DFT results

We ran DFT (PBEsol) on the (010) surface of Sc4N2Se3 (C2/m) (7.3 Å film) and found that its surface formation energy is 1.12 J m⁻².

When the (100) surface of W2Mo8Cr (C2/m) (7.6 Å film) is calculated with MACE-MPA-0 (machine-learned potential), the surface formation energy is 3.48 J m⁻².

When BaRhIrSn₂ (100) (P4/nmm) (6.9 Å thick layer) is calculated with r2SCAN meta-GGA, the surface formation energy is 0.90 J m⁻².

When Rh8FeCo (Cmmm) is calculated with MACE-MPA-0 (machine-learned potential), the polycrystalline transverse sound velocity is 3.378 km s⁻¹ and the Debye temperature Θ_D from the average sound velocity is 467.4 K.

When Cs2As2P (Fmmm) is calculated with PBEsol+D3(BJ) (remark: doubtful: the cell and its end members may not have kept one structure), the enthalpy of mixing ΔH_mix from the Fmmm end members Cs₂As₃ and Cs₂P₃ is 23.46 meV atom⁻¹.

We ran MGGAC on the (001) surface of CdTe (Pnma) (7.7 Å film) (remark: doubtful: the cells may differ in a second way, such as a distortion that only some of them made, so their differences needn't come from the stated change) and found that its ionization energy is 6.11 eV. Measurements on CdTe (phase not stated) find an ionisation energy of 5.78 eV (p-type, quoted as hole affinity).

When TaV₂Rh₃Ni₆ (C2/m) is calculated with PET-OMat-S (machine-learned potential), the polycrystalline transverse sound velocity is 3.198 km s⁻¹ and the Debye temperature Θ_D from the average sound velocity is 458.0 K.

When a Bi_Se center in MgZn₅S₅Se (P3m1) (site fraction 1/4) is calculated with HSE06 hybrid DFT (remark: doubtful), the calculated largest spacing between adjacent energy levels near the Fermi level is 0.941 eV.

When protactinium tetrachloride (001) (I4₁/amd) (11.2 Å thick layer) is calculated with DFT (PBEsol) (remark: doubtful), the work function Φ is 4.46 eV.

We ran HSE06 hybrid DFT on Sr₂Y₂Cu₂SeSTe₄ (Amm2) and found that its calculated band gap is 1.36 eV.

We ran r2SCAN meta-GGA on SrRuPb₂O₆ (P2₁/c) (remark: doubtful: it includes the strain energy of another functional's geometry) and found that its ΔH_f is -1.60 eV atom⁻¹.

We ran MACE-MPA-0 (machine-learned potential) on Sn substituting for Zn (next to 8 Mg and 4 Zn) in Mg5Zn3 (C2/m) (1 in 12) and found that its ΔE_sub is 0.12 eV.

When Ag₃Cu (100) (P4/nmm) (5.7 Å thick layer) is calculated with HSE06 hybrid DFT (remark: doubtful: it includes the strain energy of another functional's geometry), the surface formation energy is 0.97 J m⁻².

When the (100) surface of Sr2GaNbO6 (I4/m) (8.3 Å film) is calculated with r2SCAN meta-GGA, the electron affinity (EA) is 2.78 eV.

When a Hf_Zr center (site 3 of 3) in ZrNbCN (P3m1) (8.33% Hf substitution) is calculated with TASK, the N(E) within ~0.4 eV of E_F is 0.238 states/eV per atom.

We ran PET-OMAD-S+D3(BJ) (machine-learned potential) on a sheet of WMoSSe3 (Pm) (1 layer) and found that its energy of cleavage is 0.88 J m⁻².

We ran sX-LDA on LiNbWO₆ (P4̄2₁m) and found that its calculated band gap is 3.68 eV.

When a Cu_Pt⁰ center (next to 10 Cu and 2 Pt) in Pt₃Cu₅ (Cmmm) (32-site supercell) is calculated with r2SCAN meta-GGA, the average outward relaxation of the first-neighbor shell around the defect is -0.035 Å and the greatest distance moved by any host atom is 0.055 Å.

We ran DFT (PBEsol) on a 2D sheet of Cu₂CrSe₄ and found that its ionization energy is 4.88 eV.

When Mo2Ru3Ni (P-6m2) is calculated with r2SCAN meta-GGA, the N(E) within ~0.4 eV of E_F is 1.015 states/eV per atom, the spin polarisation of the electronic states near the Fermi level is -13.27 % and the largest local spin magnetic moment μ_spin is 0.621 Bohr magnetons.

When LaNi₂Ga (101̄0) (P6₃/mmc) (14.4 Å thick layer) is calculated with DFT-LDA, the N(E) within ~0.2 eV of E_F is 0.732 states/eV per atom.

We ran HSE06 hybrid DFT on a V_La⁰ center (next to 6 Te) in La₄PoTe₃ (Pm3̄m) (32-atom supercell, referenced to the pure elements) (remark: doubtful: it includes the strain energy of another functional's geometry) and found that its defect formation enthalpy ΔH_f is 1.61 eV.

We ran DFT (PBEsol) on TiMo₇N₈ (P6̄m2) and found that its N(E) within ~0.4 eV of E_F is 0.409 states/eV per atom.

We ran B3PW91 on Ba₅Pb₃O₈ (I4mm) and found that its calculated band gap is 3.19 eV.